Calculated properties

Formula & Space group & Case & Functional & Result \\
\hline
tetragonal SrN$_2$ & P4$_2$/mnm & - & r2SCAN meta-GGA & electron effective mass 1.10 m_e \\
orthorhombic ZrAg$_2$BaS$_4$ & I222 & - & r²SCAN+rVV10 & quadrupole coupling size (S) 9.35 MHz; highest NQR line (S) 4.70 MHz \\
orthorhombic PdSrSi$_2$ & Cmcm & - & r2SCAN meta-GGA & nearest neighbours (Pd–Si) 2.43 Å; nearest neighbours (Si–Si) 2.44 Å; nearest neighbours (Sr–Si) 3.25 Å \\
tetragonal Pd$_2$BaO$_4$ & I4$_1$/a & - & r2SCAN meta-GGA & Curie temperature 250 K; mean field temperature 411 K; Curie Weiss temperature 411 K; magnon bandwidth 371 meV \\
trigonal V$_3$Rb$_3$O$_8$ & P-3m1 & - & r²SCAN+U & energy above hull 0.0 meV/atom; density 4.04 g/cm³ \\
orthorhombic AlNiY$_3$ & Pnma & - & r2SCAN meta-GGA & mean Bader charge (Y) 1.02 e; mean Bader charge (Ni) -2.40 e; mean Bader charge (Al) -0.65 e \\
TiNb6Mo3 & P21/m & - & r2SCAN meta-GGA & resistivity times mean free path along worst axis 11.8 ×10⁻¹⁶ Ω m² \\
hexagonal ZrScCSe & P-6m2 & - & r2SCAN meta-GGA & unscreened plasma energy of free electrons 3.22 eV; least unscreened plasma energy over polarisations 1.17 eV; lowest plasmon 19.31 eV; sunlight absorbed by an opaque piece 59 %; daylight through a 10 nm film 35 %; width of hyperbolic range 0.26 eV \\
monoclinic LiH$_2$As$_3$O$_9$ & P2$_1$/c & - & r2SCAN meta-GGA & energy above hull 3 meV/atom; cohesive energy 4.05 eV/atom; density 3.41 g/cm³ \\
monoclinic Co$_4$Zr$_2$HfAs$_4$ & Pm & - & r2SCAN meta-GGA & states at Fermi level with spin-orbit coupling 0.37 per eV per atom \\
orthorhombic CeKTeBr$_2$ & Cmcm & - & r²SCAN+rVV10 & electron density of states mass 1.4 m_e; effective density of conduction states at 300 K 4.1e+19 per cm³; distance to the next conduction band of its spin 0.68 eV; hole density of states mass 25 m_e; effective density of valence states at 300 K 3.2e+21 per cm³; distance to the next valence band of its spin 1.09 eV \\
hexagonal In$_3$CoLa$_3$Si$_2$ & P-62m & - & r2SCAN meta-GGA & nearest neighbours (Co–In) 2.85 Å; nearest neighbours (In–Si) 2.92 Å; nearest neighbours (La–Co) 3.00 Å \\
monoclinic AgO$_2$F$_2$ & C2/m & - & r²SCAN+rVV10 & field gradient Vzz (F) 11.1 ×10²¹ V/m²; field gradient's asymmetry (F) 0.83 \\
tetragonal Pd$_3$Mg$_5$ & I4/mcm & - & r2SCAN meta-GGA & interband ε2 (3 eV) 8.5; interband ε2 (5 eV) 3.1 \\
monoclinic NpRb$_3$O$_4$ & P2/c & recoil-free γ-ray resonance absorption by neptunium-237 & r2SCAN meta-GGA & isomer shift against NpAl2 (Np) -31 mm/s \\
tetragonal ZnRh$_3$Fe$_2$ & P4/mmm & - & r2SCAN meta-GGA & magnetisation 1.34 T; spin polarisation at Fermi level -28 % \\